Calculated properties

formula; space group; system; functional; remark; result
Co2Si; P63/mmc; -; PBEsol; -; average DOS within approximately ±0.2 eV of the Fermi level 0.892 states/eV per atom
tetragonal Ti₂MnRh₂CuGa₂; P4̄m2; -; mBEEF; -; average DOS within approximately ±0.2 eV of the Fermi level 0.309 states/eV per atom
tetragonal barium zirconium nitride Ba₂Zr₂N₅; P4/mmm; -; LDA; -; average DOS within approximately ±0.2 eV of the Fermi level 0.672 states/eV per atom
rhombohedral LaLuPBi; R3m; -; r2SCAN; -; "average DOS within approximately ±0.2 eV of the Fermi level 0.155 states/eV per atom; mean Fermi speed 5.407 10⁵ m/s"
Ga4NAs2P; R3m; at 7.5 GPa; mBEEF; -; average DOS within approximately ±0.2 eV of the Fermi level 0.051 states/eV per atom
hexagonal tin selenide Sn₂Se; P6₃/mmc; -; AM05; doubtful; average DOS within approximately ±0.2 eV of the Fermi level 0.395 states/eV per atom
monoclinic intermetallic Pt₄Al₅In; Cm; -; TASK; -; average DOS within approximately ±0.2 eV of the Fermi level 0.155 states/eV per atom
rhombohedral IrPtGe₂Si₂; R3̄m; with the lattice vectors of IrNiGe₂Si₂; PBEsol; -; average DOS within approximately ±0.2 eV of the Fermi level 0.200 states/eV per atom
tetragonal intermetallic Dy₂CuGa; P4/mmm; -0.75% strain applied along the [001] axis; LDA+U; not the ground state; "average DOS within approximately ±0.2 eV of the Fermi level 0.864 states/eV per atom; mean Fermi speed 2.680 10⁵ m/s; electron spin polarization in an energy window around EF 13.94 %; largest on-site spin moment 5.022 μ_B"
hexagonal vanadium telluride VTe₂; P6₃mc; -; rev-vdW-DF2; -; "average DOS within approximately ±0.2 eV of the Fermi level 0.662 states/eV per atom; electron spin polarization in an energy window around EF -0.62 %; largest on-site spin moment 0.799 μ_B; E_MAE (easy axis > 0) -0.183 meV/atom; Ku -1.166 MJ/m³; orbital part of the moment on the most strongly magnetic element -0.014 μ_B"
orthorhombic intermetallic VMnIrRh; Pmmm; -; LDA; -; "average DOS within approximately ±0.2 eV of the Fermi level 0.846 states/eV per atom; mean Fermi speed 4.280 10⁵ m/s; electron spin polarization in an energy window around EF -21.35 %; largest on-site spin moment 1.766 μ_B"
In2CuO4; I4/mmm; -; r2SCAN; -; average DOS within approximately ±0.2 eV of the Fermi level 0.100 states/eV per atom
orthorhombic intermetallic Mn₄FePt₃; Pmmm; -; BEEF-vdW; -; "average DOS within approximately ±0.2 eV of the Fermi level 0.747 states/eV per atom; electron spin polarization in an energy window around EF 50.75 %; largest on-site spin moment 3.685 μ_B"
trigonal intermetallic Ni₂AgCu₂In; P3m1; -; WC; -; average DOS within approximately ±0.2 eV of the Fermi level 0.492 states/eV per atom
Mg2ScAl; I4/mmm; -; v2-sregTM; -; average DOS within approximately ±0.2 eV of the Fermi level 0.597 states/eV per atom
monoclinic intermetallic HfTiAu₂; C2/m; +3.6% axial strain along [100] at fixed cross-section; r2SCAN; -; "average DOS within approximately ±0.2 eV of the Fermi level 0.497 states/eV per atom; electron spin polarization in an energy window around EF 15.26 %; largest on-site spin moment 1.257 μ_B; strain energy Es 16.89 meV/atom; σ_uniaxial (tensile > 0) 7.931 GPa"